second configuration of the Cu Σ17(530) GB by LDA (SIESTA, unrelaxed, basis: single-ζ polarised, mesh ang: 24, reach ang: 9, transmission mesh ang: 130) -> specific resistance 0.204 fΩ m²